Calculated properties

Crystal & Symmetry & Theory & Remark & E_f [eV/atom] \\
\hline
SrPb5Te6 & C2/m, #12 & MS1 & doubtful: it includes the strain energy of another functional's geometry & -0.61 \\